DFT results

polar orthorhombic Pca2₁ Hf0.5Zr0.5O2 with Al on an Hf site paired with a vacant O site at the 180° domain wall on (010), with the tetragonal pattern reversed and the polar layers in register, which is locally Pbca, cations ordered in planes that alternate along c, charge +1, defect at (0, 0, 0) and (0.25, -0.25, -0.25) of the non-polar parent's cell, 3-fold O site, one defect per 53 Å² of wall, wall moving with oxygen crossing the cation plane by PBEsol on r²SCAN+rVV10 geometries (remark: not checked against measurements; a well on the path isn't counted; uncorrected for its images' field, which can attract the wall) => maximum cumulative energy rise as the domain wall passes the defect, easier direction 0.909 eV, overall energy barrier for the domain wall to pass the defect, harder direction 1.599 eV
polar orthorhombic Pca2₁ HfO2 with Al on an Hf site paired with a vacant O site at the 180° domain wall on (010), with the tetragonal pattern reversed and the polar layers in register, which is locally Pbca, charge +1, defect at (0, 0, 0) and (0.25, -0.25, -0.25) of the non-polar parent's cell, 3-fold O site, one defect per 53 Å² of wall, wall moving with oxygen crossing the cation plane by r²SCAN on r²SCAN+rVV10 geometries (remark: not checked against measurements; a well on the path isn't counted; uncorrected for its images' field, which can attract the wall) => maximum cumulative energy rise as the domain wall passes the defect, easier direction 1.081 eV, overall energy barrier for the domain wall to pass the defect, harder direction 1.784 eV
a vacancy of Ga paired with O in place of N at the 180° domain wall on (21-30) in wurtzite GaN, an IDB* with a kink every 2½ cells, whose step moves those kinks, charge -2, defect at (0.333, 0.667, 0) and (-0.333, 0.333, 0) of the non-polar parent's cell, one defect per 87 Å² of wall by r²SCAN+rVV10 (remark: not checked against measurements; uncorrected for its images' field, which can attract the wall) => maximum cumulative energy rise as the domain wall passes the defect, easier direction 1.791 eV, overall energy barrier for the domain wall to pass the defect, harder direction 1.905 eV
substitutional La atom occupying the Hf site at the (011) wall between head-to-tail 90° domains in polar orthorhombic HfO2 (Pca21), a twin that exchanges b and c, by the operation (a,c,b), charge -1, defect at (0.5, 0.5, 0) of the non-polar parent's cell, one defect per 74 Å² of wall, wall moving with oxygen staying in its cation tetrahedron by HSE06 on r²SCAN+rVV10 geometries (remark: not checked against measurements; the periodic cell distorts the wall's potential step; the wall slides freely from some places; uncorrected for its images' field, which can attract the wall) => maximum cumulative energy rise as the domain wall passes the defect, easier direction 0.435 eV, overall energy barrier for the domain wall to pass the defect, harder direction 0.506 eV